When Cd3ZnTe4 (Pmn21) is calculated with r2SCAN+rVV10, the density is 5.76 g/cm³, the energy above competing phases is 6 meV/atom and the cohesive energy is 2.48 eV/atom. We ran DFT-PBEsol on MgTlIn2 (P4/mmm) and found that its density is 7.72 g/cm³ and its states at Fermi level is 0.38 per eV per atom. When ScSCl (P3m1) is calculated with rev-vdW-DF2, the density is 2.71 g/cm³. We ran DFT (r2SCAN) on fergusonite lutetium orthoniobate and found that its density is 7.71 g/cm³ and its energy above competing phases is -106 meV/atom. We ran DFT (r2SCAN) on AgAuI2 (C2) and found that its density is 6.81 g/cm³ and its cohesive energy is 2.37 eV/atom. When Nb2B3 (Cmcm) is calculated with DFT (r2SCAN), the density is 7.19 g/cm³, the energy above competing phases is -7 meV/atom, the cohesive energy is 7.11 eV/atom and the states at Fermi level is 0.27 per eV per atom. When Sc2MgTl (Fm-3m) is calculated with DFT-PBEsol, the density is 6.03 g/cm³ and the states at Fermi level is 1.05 per eV per atom. When SrMg5As4 (P-3m1) is calculated with r2SCAN+rVV10, the density is 3.70 g/cm³, the energy above competing phases is 15 meV/atom and the cohesive energy is 3.28 eV/atom. When SrCoSn3 (I4mm) is calculated with DFT (r2SCAN), the density is 6.89 g/cm³, the energy above competing phases is 63 meV/atom, the cohesive energy is 3.56 eV/atom and the states at Fermi level is 0.43 per eV per atom. When YGaTe (P-3m1) is calculated with DFT (r2SCAN), the density is 5.36 g/cm³, the cohesive energy is 4.09 eV/atom and the states at Fermi level is 0.197 per eV per atom. When NaAl5Ge (Cmcm) is calculated with r2SCAN+rVV10, the density is 2.76 g/cm³, the energy above competing phases is 122 meV/atom, the cohesive energy is 3.40 eV/atom and the states at Fermi level is 0.29 per eV per atom. We ran r2SCAN+U on KCrO2 (R-3m) and found that its density is 4.26 g/cm³ and its energy above competing phases is -66 meV/atom. We ran DFT (r2SCAN) on Ga2GeS5 (Imm2) and found that its density is 3.43 g/cm³ and its energy above competing phases is 16 meV/atom. We ran DFT (r2SCAN) on AgAuBe2 (P2_1) and found that its density is 10.40 g/cm³ and its states at Fermi level is 0.225 per eV per atom. When V2MoO8 (Cm) is calculated with DFT (r2SCAN), the density is 3.71 g/cm³, the energy above competing phases is 24 meV/atom and the cohesive energy is 5.73 eV/atom. We ran DFT (r2SCAN) on Th3RuAl3Si2 (P-62m) and found that its density is 8.16 g/cm³, its energy above competing phases is 27 meV/atom, its cohesive energy is 5.59 eV/atom and its states at Fermi level is 0.52 per eV per atom. We ran DFT (r2SCAN) on Sc5Tl3 (I4/mcm) and found that its density is 7.34 g/cm³, its energy above competing phases is 44 meV/atom, its cohesive energy is 3.63 eV/atom and its states at Fermi level is 0.83 per eV per atom. When CaB2N2H10 (calcium amidoborane) (C2) is calculated with r2SCAN+rVV10, the density is 1.38 g/cm³, the energy above competing phases is 37 meV/atom and the cohesive energy is 3.68 eV/atom. When NaICl4 (sodium tetrachloroiodate) (I4/mcm) is calculated with DFT (r2SCAN), the density is 2.89 g/cm³, the energy above competing phases is -2 meV/atom and the cohesive energy is 2.15 eV/atom. We ran DFT (r2SCAN) on MgIrPt6 (Fm-3m) and found that its density is 19.17 g/cm³, its energy above competing phases is 19 meV/atom, its cohesive energy is 5.68 eV/atom and its states at Fermi level is 1.08 per eV per atom. We ran DFT (r2SCAN) on CsTa(BO3)2 (R-3m) and found that its density is 3.86 g/cm³ and its cohesive energy is 6.44 eV/atom. We ran r2SCAN+rVV10 on Ge2TeBr2 (R-3m) and found that its density is 5.11 g/cm³, its energy above competing phases is 59 meV/atom and its cohesive energy is 3.02 eV/atom. We ran r2SCAN+D4 on Mo2TeO8 (P-3m1) and found that its density is 4.22 g/cm³ and its energy above competing phases is 117 meV/atom. When PbThSe (P4/nmm) is calculated with DFT-PBEsol, the density is 10.79 g/cm³ and the states at Fermi level is 0.36 per eV per atom. We ran r2SCAN+rVV10 on PtBr2F (Immm) and found that its density is 7.02 g/cm³, its energy above competing phases is 70 meV/atom, its cohesive energy is 3.13 eV/atom and its states at Fermi level is 0.32 per eV per atom. When Na2SnSe3 (Cmc2_1) is calculated with r2SCAN+rVV10, the density is 3.65 g/cm³ and the cohesive energy is 3.20 eV/atom. Measurements on Na2SnSe3 (orthorhombic) find a density of 3.86 g/cm³ (single crystal, calculated from X-ray cell). When HfTiN (Cmmm) is calculated with DFT-PBE, the density is 9.52 g/cm³, the energy above competing phases is 7 meV/atom, the cohesive energy is 6.91 eV/atom and the states at Fermi level is 0.46 per eV per atom. We ran r2SCAN+U on layered lithium cobalt dioxide (R-3m) and found that its density is 5.10 g/cm³ and its energy above competing phases is -58 meV/atom. Experimentally, LiCoO2 (R-3m) has a density of 5.2 g/cm³ (α-NaFeO2 type, theoretical (fully dense) value). When LaBi3O4S2 (P21) is calculated with DFT (r2SCAN), the density is 8.11 g/cm³ and the cohesive energy is 4.45 eV/atom. We ran DFT (r2SCAN) on LiIrAl2 (Fm-3m) and found that its density is 7.78 g/cm³, its energy above competing phases is -30 meV/atom, its cohesive energy is 4.75 eV/atom and its states at Fermi level is 0.37 per eV per atom. When LaIrGe (I41md) is calculated with DFT (r2SCAN), the density is 9.85 g/cm³, the energy above competing phases is 6 meV/atom, the cohesive energy is 5.92 eV/atom and the states at Fermi level is 0.38 per eV per atom. We ran r2SCAN+rVV10 on GaSiS (R-3m) and found that its density is 3.38 g/cm³ and its cohesive energy is 4.13 eV/atom.